Calculated properties

Within ωB97X-D3(BJ), the encounter complex for gas-phase conversion of ZrH2F2 and AlH3 into ZrH3F and AlH2F by ligand exchange (spin multiplicity 1) is found to have a Al-F distance (bond that the reaction forms) of 3.93 Å and a Al-F Mayer bond order (bond that the reaction forms) of 0.00. Within ωB97X-V, the post-reaction complex of the ligand exchange WH2(O)F2 + AlH3 → WH3(O)F + AlH2F in the gas phase (spin multiplicity 1) is found to have a Al-F distance (bond that the reaction forms) of 1.65 Å and a Al-F Mayer bond order (bond that the reaction forms) of 1.10. Within ωB97X-D3(BJ), the transition state of the gas-phase ligand exchange SiHF3 + AlH3 → SiH2F2 + AlH2F (singlet path) is found to have a Al-F distance (forming bond) of 1.84 Å and a Al-F Mayer bond order (forming bond) of 0.54. the metathesis reaction RuH(O)F3 + AlH3 → RuH2(O)F2 + AlH2F in the gas phase was studied in ωB97X-D3(BJ), where its Al-F distance (new bond in the second product) equals 1.66 Å, its Al-F Mayer bond order (new bond in the second product) equals 1.08 and its Hirshfeld charge on the Al in the second product equals 0.61 e. Within ωB97X-D3(BJ), the product complex of the gas-phase ligand exchange AlF3 + SiH(CH3)3 → AlHF2 + SiF(CH3)3 (singlet) is found to have a Al-F distance (bond that the reaction breaks) of 1.91 Å, a Al-F Mayer bond order (bond that the reaction breaks) of 0.44, a Si-H distance (bond that the reaction breaks) of 4.38 Å, a Si-H Mayer bond order (bond that the reaction breaks) of 0.00, a Al-H distance (bond that the reaction forms) of 1.57 Å and a Al-H Mayer bond order (bond that the reaction forms) of 0.97. Within ωB97X-D3(BJ), the encounter complex for gas-phase conversion of AlHF2 and BH3 into AlH2F and BH2F by ligand exchange (spin multiplicity 1) is found to have a Al-F distance (bond that the reaction breaks) of 1.64 Å, a Al-F Mayer bond order (bond that the reaction breaks) of 1.14, a B-H distance (bond that the reaction breaks) of 1.29 Å, a B-H Mayer bond order (bond that the reaction breaks) of 0.51, a Al-H distance (bond that the reaction forms) of 1.73 Å and a Al-H Mayer bond order (bond that the reaction forms) of 0.45.